Within r2SCAN+rVV10, In-substituted Al₀.₈₃Sc₀.₁₇N in the rocksalt structure (In cation-site fraction 2.08%) (stress-free, one quasi-random Al39Sc8InN48 cell) (remark: this method missed its lab check) is found to have an energy above the wurtzite phase of 228.1 meV per formula unit.